[r²SCAN+rVV10 on rev-vdW-DF2 geometries] bare m-HfO2(-111) surface, ordered monolayer of the thiol C4H10S (R-SH → RS* + H*, R = butyl, H* on a surface anion) (remark: not checked against measurements; a small difference, which magnifies errors; at one density or more, protons moved, so the layer isn't quite the equation's product): reaction energy per added molecule (on going from 2.29 to 4.58 per nm², negative if favourable) = -1.1 eV
[optB88-vdW on rev-vdW-DF2 geometries] bare Cu(111) surface, ordered monolayer of the carboxylic acid C5H10O2 (R-COOH → RCOO* + ½ H2, R = butyl) (remark: not checked against measurements; a small difference, which magnifies errors): reaction energy per added molecule (on going from 3.64 to 4.55 per nm², negative if favourable) = -1.2 eV, reaction energy per added molecule (on going from 4.55 to 5.21 per nm², negative if favourable) = -0.9 eV
[ωB97M-V//r²SCAN+rVV10] OH-terminated amorphous Al2O3 (7.2 OH nm⁻²), inhibitor layer of ethanol (bound by EtOH + OH* → C2H5O* + H2O), 1.11 nm² periodic slab model (remark: r2SCAN+rVV10 missed its lab check on layers' densities and losses; one patch of a glass that a learned potential made; the slab has a lower form): reaction energy per added molecule (from 5.4 to 6.3 per nm²) = 0.28 eV
[ωB97M-V//r²SCAN+rVV10] methyl-terminated amorphous SiO2 with residual OH (2.8 Si-CH3 and 1.4 OH per nm²), a model of SiOCH, inhibitor layer of (3-aminopropyl)triethoxysilane (bound by APTES + H* → SiC7H18NO2* + C2H6O), 1.45 nm² periodic slab model (remark: r2SCAN+rVV10 missed its lab check on layers' densities and losses; another form might fill its gaps; one patch of a glass that a learned potential made; the slab may have a lower form; this layer may not form): reaction energy per added molecule (from 0 to 0.7 per nm²) = -1.01 eV, reaction energy per added molecule (from 0.7 to 1.4 per nm²) = 0.34 eV
[r²SCAN+rVV10] bare Pt(111), inhibitor layer of butanal (bound by butanal → C4H7O* + ½ H2), 1.67 nm² cell (remark: this method missed its lab check on layers' densities and losses): reaction energy per added molecule (from 4.2 to 4.8 per nm²) = -1.19 eV, reaction energy per added molecule (from 4.8 to 5.4 per nm²) = -0.71 eV, reaction energy per added molecule (from 5.4 to 6 per nm²) = -0.29 eV
[optB88-vdW on rev-vdW-DF2 geometries] bare W(110) surface, ordered monolayer of the phosphonic acid C18H39O3P (R-PO(OH)2 → RPO3* + H2, R = octadecyl) (remark: not checked against measurements; a small difference, which magnifies errors): reaction energy per added molecule (on going from 3.54 to 4.04 per nm², negative if favourable) = -5.7 eV, reaction energy per added molecule (on going from 4.04 to 4.72 per nm², negative if favourable) = -6.1 eV
[r²SCAN+rVV10 on rev-vdW-DF2 geometries] clean Cu2O(111), ordered monolayer of the phosphonic acid C6H6F9O3P (R-PO(OH)2 → RPO3H* + H*, R = 1H,1H,2H,2H-perfluorohexyl, H* on a surface anion) (remark: not checked against measurements; a non-stoichiometric surface may be more stable; a small difference, which magnifies errors; at one density or more, includes a rearrangement of the surface; at one density or more, a proton has passed between the heads, so the equation gives their average form): reaction energy per added molecule (on going from 2.15 to 3.23 per nm², negative if favourable) = -2.6 eV
[r²SCAN+rVV10] bare Ru(0001), inhibitor layer of butyltrihydroxysilane (bound by Si(nBu)(OH)3 → SiC4H11O3* + ½ H2), 1.57 nm² cell (remark: this method missed its lab check on layers' densities and losses): reaction energy per added molecule (from 0 to 0.6 per nm²) = -1.85 eV, reaction energy per added molecule (from 0.6 to 1.3 per nm²) = -2.12 eV, reaction energy per added molecule (from 1.3 to 1.9 per nm²) = -2.71 eV, reaction energy per added molecule (from 1.9 to 2.5 per nm²) = -2.33 eV, reaction energy per added molecule (from 2.5 to 3.2 per nm²) = -2.42 eV, reaction energy per added molecule (from 3.2 to 3.8 per nm²) = -2.84 eV